YAl3F12 (Im-3m, No. 229)
functional: GGA-PBE
energy relative to the composition-weighted average of YF3 and AlF3 in their Pm-3m forms: 54.28 meV atom⁻¹